Computed values

## α-Al₂O₃, Ti interstitial (Tiᵢ)
DD-RSH-CAM results
nearest-neighbour Ti–O distance, charge state -2: 2.12 Å
nearest-neighbour Ti–O distance, charge state -4: 2.14 Å